DFT results

Formula & Space group & Case & Functional & Constant-relaxation-time thermoelectric power for 10²⁰ electrons/cm³ at room temperature [μV/K] & CRTA Seebeck coefficient α at a p-type carrier density of 10²⁰ cm⁻³ and 300 K [μV/K] \\
\hline
SrCaSi & Pnma & temperature: 300, doping: 20 & a constant relaxation time in r2SCAN with spin-orbit coupling & -53 & 192 \\
hexagonal SrB2C6 & P6/mmm, hexagonal & temperature: 300, doping: 20 & a constant relaxation time in r2SCAN with spin-orbit coupling & -5 & 8 \\
K2NaInAs2 & Ibam & temperature: 300, doping: 20 & a constant relaxation time in r2SCAN with spin-orbit coupling & -34 & 168 \\
tetragonal Tl2CdSnSe4 & I-42m, tetragonal & temperature: 300, doping: 20 & a constant relaxation time in r2SCAN with spin-orbit coupling & -82 & 77 \\
kesterite Cu2ZnGeTe4 & - & temperature: 300, doping: 20 & a constant relaxation time in r2SCAN with spin-orbit coupling & -63 & 83 \\